We ran RPBE on yttrium platinum bismuth (YPtBi) in F-43m (under uniaxial strain of +2% in the [111] direction) and found that its calculated band-gap energy is 0.00 eV. We ran r2SCAN on AgK2SbBr6 in Fm-3m and found that its calculated band-gap energy is 1.05 eV.